compound & space group & functional & remark & result \\
\hline
Ba₂CeMoO₆ & Fm-3m & r2SCAN meta-GGA & - & total magnetic moment per atom 0.20 Bohr magnetons per atom \\
HgLi$_2$O$_2$ & I4/mmm & HSE06 hybrid DFT & - & calculated smallest valence-to-conduction band separation at the same k-point 4.55 eV \\
Ti6AlGe & P4/mmm & r2SCAN meta-GGA & - & calculated energy gap 0.00 eV \\
CaMgSiO$_4$·H$_2$O & Cc & r²SCAN+rVV10 & - & total magnetic moment per atom 0.00 Bohr magnetons per atom \\
PdRb$_2$BrF$_3$ & Amm2 & HSE06 hybrid DFT & - & calculated energy gap 2.98 eV \\
NiLi$_3$N & Pm$\bar{3}$m & DFT (PBEsol) & the magnetic order is undecided & total magnetic moment per atom 0.00 Bohr magnetons per atom \\
LuBiCl6 & R-3 & r²SCAN+rVV10 & - & enthalpy of formation -1.90 eV/atom \\
GaCuPd$_4$As & P4/mmm & r2SCAN meta-GGA & - & enthalpy of formation -0.42 eV/atom \\